First-principles data

DFT-r2SCAN run on Ag3AsSe4 in Pmn21 finished: gravimetric O2 uptake in the first step = 1.1 %
DFT-r2SCAN run on RuAsP in #10 finished: gravimetric O2 uptake in the first step = 9.7 %
r2SCAN+rVV10 run on Na2PtTe2 in #36 finished: gravimetric O2 uptake in the first step = 5.4 %
r2SCAN+rVV10 run on Bi2TeS2 in #166 finished: gravimetric O2 uptake in the first step = 7.9 %
r2SCANh run on Rb4As2S5 in #8 finished: gravimetric O2 uptake in the first step = 2.0 %